Simulation summary

r2SCAN with HSE06 band edges predicts that a substitutional tantalum impurity at the tungsten site (TaW) in monoclinic O3W [P2_1/c] (best-case growth conditions for incorporation, μ_Ta = -8.1 eV and μ_W = -5.96 eV with the elemental standard states as zero) (remark: not checked against measurements) has a formation energy with Fermi level at valence band top (charge +2) of -0.15 eV, a formation energy with Fermi level at valence band top (charge -1) of 2.65 eV and a formation energy with Fermi level in mid gap of 1.10 eV.